capture of a free electron by vapor-phase GeF2(NH2)2 with dissociation to GeF2(NH2)⁻ + NH2; CCSD(T)//ωB97X-D3(BJ) (remark: not checked against measurements); thermodynamic threshold (T = 0 K) 1.10 eV
gas-phase DEA reaction V(O)H2 + e⁻ → VH2 + O⁻; B2GP-PLYP-D3(BJ)//ωB97X-D3(BJ) (remark: not checked against measurements); thermodynamic threshold (T = 0 K) 5.25 eV
dissociative electron ionisation of an isolated MnOF molecule into MnF⁺, atomic oxygen and 2 outgoing electrons; ωB97M-V//ωB97X-D3(BJ) (remark: not checked against measurements; spin-contaminated); thermodynamic threshold (T = 0 K) 11.96 eV
O⁻ + ZrBr2⁺ ion-pair channel of gas-phase ZrOBr2 under electron impact; B2GP-PLYP-D3(BJ)//ωB97X-D3(BJ) (remark: not checked against measurements); thermodynamic threshold (T = 0 K) 13.46 eV
the gas-phase ion-pair formation e⁻ + Co(allyl)(CO)2 → Co(allyl)(CO)⁻ + CO⁺ + e⁻; PBE0-D3(BJ)//ωB97X-D3(BJ) (remark: not checked against measurements; the double hybrid and the other functionals disagree); thermodynamic threshold (T = 0 K) 14.57 eV
the gas-phase dissociative electron attachment e⁻ + BHCl2 → BHCl + Cl⁻; PBE0-D3(BJ)//ωB97X-D3(BJ) (remark: not checked against measurements); thermodynamic threshold (T = 0 K) 1.65 eV
electron-induced heterolysis AlCl2(OCH2CF3) → AlCl2⁺ + OCH2CF3⁻ in the gas phase; r²SCAN-D4//ωB97X-D3(BJ) (remark: not checked against measurements); thermodynamic threshold (T = 0 K) 10.38 eV
gas-phase dissociative ionization e⁻ + Ru(allyl)Br(CO)2 → Ru(allyl)(CO)2⁺ + Br + 2 e⁻; ωB97M-V//ωB97X-D3(BJ) (remark: not checked against measurements); thermodynamic threshold (T = 0 K) 9.75 eV
gas-phase dissociative electron attachment e⁻ + LaH(OMe)2 → LaH(OMe) + OCH3⁻; B2GP-PLYP-D3(BJ)//ωB97X-D3(BJ) (remark: not checked against measurements); thermodynamic threshold (T = 0 K) 3.29 eV
the gas-phase ion-pair formation e⁻ + PCl2(SH) → PCl(SH)⁺ + Cl⁻ + e⁻; B2GP-PLYP-D3(BJ)//ωB97X-D3(BJ) (remark: not checked against measurements); thermodynamic threshold (T = 0 K) 7.56 eV
gas-phase DEA reaction NbOCl3 + e⁻ → NbOCl2 + Cl⁻; PBE0-D3(BJ)//ωB97X-D3(BJ) (remark: not checked against measurements); thermodynamic threshold (T = 0 K) 0.95 eV
gas-phase dissociative ionization e⁻ + Sn(SiMe3)Cl3 → Sn(SiMe3)Cl2⁺ + Cl + 2 e⁻; B2GP-PLYP-D3(BJ)//ωB97X-D3(BJ) (remark: not checked against measurements); thermodynamic threshold (T = 0 K) 10.62 eV
the gas-phase dissociative electron attachment e⁻ + Si(CH2tBu)Cl3 → SiCl3 + CH2tBu⁻; ωB97M-V//ωB97X-D3(BJ) (remark: not checked against measurements); thermodynamic threshold (T = 0 K) 3.82 eV
gas-phase dissociative ionization e⁻ + AlMeCl → AlMe + Cl⁺ + 2 e⁻; B2GP-PLYP-D3(BJ)//ωB97X-D3(BJ) (remark: not checked against measurements); thermodynamic threshold (T = 0 K) 16.51 eV
the gas-phase dissociative ionization e⁻ + RuH2(PF3)4 → RuH(PF3)4 + H⁺ + 2 e⁻; PBE0-D3(BJ)//ωB97X-D3(BJ) (remark: not checked against measurements); thermodynamic threshold (T = 0 K) 16.70 eV
Cl⁻ + MoI⁺ ion-pair channel of gas-phase MoClI under electron impact; B2GP-PLYP-D3(BJ)//ωB97X-D3(BJ) (remark: not checked against measurements); thermodynamic threshold (T = 0 K) 8.10 eV
the gas-phase dissociative ionization e⁻ + CoClBr → CoCl⁺ + Br + 2 e⁻; ωB97M-V//ωB97X-D3(BJ) (remark: not checked against measurements); thermodynamic threshold (T = 0 K) 12.25 eV
the gas-phase dissociative ionization e⁻ + WCl2(OH) → WCl2⁺ + OH + 2 e⁻; ωB97M-V//ωB97X-D3(BJ) (remark: not checked against measurements); thermodynamic threshold (T = 0 K) 12.89 eV
gas-phase dissociative ionization e⁻ + Rh(hfac)(CO) → Rh(CO) + hfac⁺ (rearranged) + 2 e⁻, hfac: hexafluoroacetylacetonato; r²SCAN-D4//ωB97X-D3(BJ) (remark: not checked against measurements); thermodynamic threshold (T = 0 K) 13.99 eV
the gas-phase dissociative ionization e⁻ + V(OiPr)3 → V(OiPr)2⁺ + OiPr + 2 e⁻; ωB97M-V//ωB97X-D3(BJ) (remark: not checked against measurements); thermodynamic threshold (T = 0 K) 10.38 eV
electron attachment to an isolated SiH3(NC4H8) molecule with dissociation into neutral SiH3 and the NC4H8⁻ anion, ligand: pyrrolidino; B2GP-PLYP-D3(BJ)//ωB97X-D3(BJ) (remark: not checked against measurements); thermodynamic threshold (T = 0 K) 3.24 eV
gas-phase ion-pair formation e⁻ + MoCp2(OH)2 → MoCp2(OH)⁺ + OH⁻ + e⁻; ωB97M-V//ωB97X-D3(BJ) (remark: not checked against measurements); thermodynamic threshold (T = 0 K) 6.79 eV
the gas-phase dissociative electron attachment e⁻ + Et2S2 → CH3CH2SS + C2H5⁻, parent molecule: diethyl disulfide; PBE0-D3(BJ)//ωB97X-D3(BJ) (remark: not checked against measurements); thermodynamic threshold (T = 0 K) 2.75 eV
dissociative electron ionisation of an isolated SiF2(NH3) molecule into SiF(NH3)⁺, atomic fluorine and 2 outgoing electrons; CCSD(T)//ωB97X-D3(BJ) (remark: not checked against measurements); thermodynamic threshold (T = 0 K) 12.43 eV